First-principles data

Formula  Space group  Case  experiment  Functional  Remark  Result
WC-type HfS  -  -  -  PBEsol  -  average volume per atom 16.6 Å3/atom
FeCd6  Cmcm  -  -  LAK  -  density of states within about 0.4 eV of the Fermi energy 0.415 states/eV per atom; spin polarization near EF -39.37 %; largest atomic spin magnetic moment 2.914 Bohr magnetons
NiAs-type BaO  -  (11-20) facet, 3.7 Å thick  -  rigid-ion Morse (force field)  -  surface formation energy 0.99 J/m^2
21R-SiC  -  Se atom occupying a C lattice site (site 1 of 7), Se doping level: 3.57%  undoped SiC (21R, R3m): band gap 2.86 eV (4.2 K, indirect, exciton gap (exciton binding energy not added))  GW (G₀W₀@r2SCAN)  -  computed widest band gap in the vicinity of the Fermi level 0.791 eV; computed E_LUMO − E_HOMO 0.791 eV
TiBi  P4/nmm  nanosheet, 2 layers thick  -  r2SCAN+D3(BJ)  -  density of states within about 0.2 eV of the Fermi energy 0.686 states/eV per atom
Ga4NP2As  P3m1  (11-20) facet, 5.6 Å thick  -  HLE17  -  VBM depth below vacuum 6.51 eV
Sr12Cd8GeP15  Cm  -  -  N12-SX  -  computed E_LUMO − E_HOMO 0.000 eV
HgZnS2  Pmc21  (010) facet, 6.9 Å thick  -  HSE06  -  average nearest-neighbor distance 2.375 Å; slab thickness between the outermost nuclei 4.864 Å; closest atom–atom distance 2.348 Å
Mn2GeSe4  I-42m  -  -  LDA  not the ground state  computed energy band gap 0.00 eV
AgCu5Zn4  P4/mmm  (110) facet, 8.3 Å thick  -  r²SCAN  doubtful: the cells may differ in a second way, such as a distortion that only some of them made, so their differences needn't come from the stated change  density of states within about 0.2 eV of the Fermi energy 0.332 states/eV per atom
CaMg4Au2  P42/mnm  -  -  HSE06  doubtful: it includes the strain energy of another functional's geometry  E_f -0.49 eV per atom
Cr4AlGeC2  P-6m2  (11-20) facet, 5.7 Å thick  -  PBEsol  -  density of states within about 0.2 eV of the Fermi energy 0.816 states/eV per atom; spin polarization near EF 23.07 %; largest atomic spin magnetic moment 1.826 Bohr magnetons
In3Al2As4Sb  C2  Zn atom occupying an Al lattice site (next to 4 As), sublattice concentration 1/6  -  r2SCAN+SOC  doubtful: it includes the strain energy of another functional's geometry  substitution energy 1.01 eV
ScRhPt2  P4/mmm  Hf atom occupying a Sc lattice site, sublattice concentration 1/8  -  PBEsol  -  substitution energy -0.56 eV
ZrNbSnS6  P3m1  Se atom occupying a S lattice site (site 5 of 6), sublattice concentration 1/24  -  rev-vdW-DF2  -  density of states within about 0.4 eV of the Fermi energy 0.274 states/eV per atom
ScPt6Zn  P4/mmm  Ga atom occupying a Zn lattice site, sublattice concentration 1/4  -  r²SCAN  -  substitution energy -0.39 eV
In4S2SeTe3  Imm2  -  -  PBEsol  -  E_f -0.24 eV per atom
ScHfCu  P4/nmm  (100) surface, 4.7 Å film  -  r²SCAN  -  surface formation energy 1.84 J/m^2
V5Cu  Cmmm  -  -  vdW-DF-cx  -  computed energy band gap 0.00 eV
RuCo2CuAl4  I4/mmm  -  -  PBEsol  -  E_f -0.54 eV per atom
CaHF  Pmc21  -  -  HSE06  -  average volume per atom 12.3 Å3/atom
NbMoSi  Pnma  neutral Nb vacancy, relative to the pure elements, supercell of 24 atoms  -  PBEsol  -  energy of formation 3.04 eV
Mg3Ag2Al7  R-3m  Sn atom occupying an Al lattice site (7-fold site), sublattice concentration 1/28  -  r²SCAN  doubtful: the cells may differ in a second way, such as a distortion that only some of them made, so their differences needn't come from the stated change  substitution energy 0.49 eV
2H-BaNiO3  -  As atom occupying a Ni lattice site, sublattice concentration 1/6  -  PBEsol+DMFT  -  largest paramagnetic-state d-shell local moment at long times 0.524 Bohr magnetons; maximum instantaneous local moment of a d shell 1.236 Bohr magnetons